Computed values

monoclinic (P21/c) Hf0.5Zr0.5O2 with V on 12.5% of the cation sites and compensating vacancies on 3.12% of the cation sites (stress-free, one quasi-random Zr14Hf13V4O64 cell) was studied in HSE06 on r2SCAN+rVV10 geometries (remark: not checked against measurements), where its E − E_Pca2_1 equals -76.0 meV per formula unit.